With DFT-r2SCAN, we obtain for Al2Pd8Zr in Immm, No. 71 a V_zz(Zr) of -1.44 ×10²¹ V/m², a zirconium electric field gradient (EFG) asymmetry parameter of 0.77, an absolute value of eQV_zz/h at the zirconium nucleus of 6.11 MHz, a highest NQR transition frequency for Zr of 1.68 MHz, a V_zz(Al) of 1.09 ×10²¹ V/m² and an aluminum electric field gradient (EFG) asymmetry parameter of 0.72. With DFT-r2SCAN, we obtain for Sn5Pt3Mg in C2/c, No. 15 a V_zz(Mg) of -0.12 ×10²¹ V/m², a magnesium electric field gradient (EFG) asymmetry parameter of 0.88, an absolute value of eQV_zz/h at the magnesium nucleus of 0.583 MHz and a highest NQR transition frequency for Mg of 0.157 MHz.